Simulation summary

Al2GeTe in I-42d
functional: PBEsol
elastic Debye temperature: 298.7 K

Ca3Mg2Ga in Cmmm
functional: PBEsol
elastic Debye temperature: 279.0 K

AuRbCsCl in R3m
functional: PBEsol
elastic Debye temperature: 109.2 K

Sr2Ca2MgIn3 in R3m
functional: HSE06
elastic Debye temperature: 227.6 K